DFT results

compound	case	method	remark	result
As vacancy in the interfacial region of pseudomorphic In<sub>0.5</sub>Ga<sub>0.5</sub>As on InP(001)	3.7 Å into the In0.5Ga0.5As from interface 1, at a site bonded to 2 Ga + 2 In	hybrid DFT (HSE06)	one site in one model	total spin magnetization in charge state +2 1 μB; d(In–In), shortest across the vacancy in the +2 charge state 3.92 angstrom; Hirshfeld spin moment of the In atom carrying the most spin, charge state +2 0.26 μB
Sb_Si substituent at a Si dangling-bond site with three N back-bonds near the Si<sub>3</sub>N<sub>4</sub>/polar-GaN interfaces	5.1 Å into the amorphous Si3N4 from interface 2, the N face, (000-1), of GaN against Si3N4	hybrid DFT (HSE06)	one site in one model	total spin magnetization in charge state -1 1 μB; d<sub>min</sub> of the Sb atom (bond to N, q = -1) 2.056 angstrom; IAO atomic charge of Sb for the defect in charge state -1 0.87 e; Hirshfeld spin moment of the Sb atom carrying the most spin, charge state -1 0.56 μB
an O vacancy with added 2 H near the interface of amorphous HfO2 on amorphous Al2O3	0.1 Å into the amorphous Al2O3 from interface 1	hybrid DFT (HSE06)	one site in one model; the passivant doesn't stay bonded at the defect	total spin magnetization in charge state +3 1 μB; Hirshfeld spin moment of the Al atom carrying the most spin, charge state +3 0.37 μB
interstitial hydrogen near the interface of amorphous SiO<sub>2</sub> on (-201) β-Ga<sub>2</sub>O<sub>3</sub>	1.5 Å into the amorphous SiO2 from interface 2, bonded to 1 O at charge +1, bonded to 1 Ga at charge -1	hybrid DFT (HSE06)	one site in one model	total spin magnetization in charge state -1 0.00 μB; d<sub>min</sub> of the H atom (bond to Ga, q = -1) 1.536 angstrom; IAO atomic charge of H for the defect in charge state -1 -0.12 e
Hf-site In near the a-HfO<sub>2</sub>/a-InGaZnO<sub>4</sub> interface	2.1 Å into the amorphous HfO2 from interface 1, at a site bonded to 7 O	hybrid DFT (HSE06)	one site in one model	total spin magnetization in charge state -1 0.00 μB; d<sub>min</sub> of the In atom (bond to O, q = -1) 2.064 angstrom; IAO atomic charge of In for the defect in charge state -1 1.15 e
an adatom of Nb on free-standing monolayer 2H-WS2	-	hybrid DFT (HSE06)	the same atoms are lower as another defect; such sites, shapes and spins missed their lab check	net spin polarization N_↑ − N_↓ in the -1 charge state 4 μB; Nb–S bond length to the nearest neighbor (q = -1) 2.29 angstrom; Nb atom height h relative to the outer atomic plane of the sheet at charge -1 1.31 angstrom; Bader charge of Nb for the defect in charge state -1 0.97 e
Si vacancy with added 2 H near the interface of HfO2/SiO2 on Si(001)	3.0 Å into the Si from interface 1, the upper (001) face of Si against SiO2	hybrid DFT (HSE06)	one site in one model	total spin magnetization in charge state +2 0.00 μB
Hf-site In near the a-HfO<sub>2</sub>/a-InGa<sub>3</sub>Zn<sub>2</sub>O<sub>8</sub> interface	1.4 Å into the amorphous HfO2 from interface 2, at a site bonded to 6 O	hybrid DFT (HSE06)	one site in one model	total spin magnetization in charge state -1 0.00 μB; d<sub>min</sub> of the In atom (bond to O, q = -1) 2.108 angstrom; IAO atomic charge of In for the defect in charge state -1 1.17 e